Formula, Symmetry, Functional, Transverse acoustic velocity vT in polycrystalline form [km s⁻¹], Elastic Debye temperature θD [K]
Hf₈Ni₄As₃P, Cm, MACE-MPA-0 (machine-learned potential), 2.425, 314.2
YSc₃Ru₆Ni₂, R3m, MACE-MPA-0 (machine-learned potential), 2.490, 329.2
RhNi2Pt2, C2/m, MACE-MPA-0 (machine-learned potential), 2.349, 328.3
ordered BaMg₀.₂₅Cd₀.₇₅, Im3̄m, PET-OMat-S (machine-learned potential), 1.596, 154.2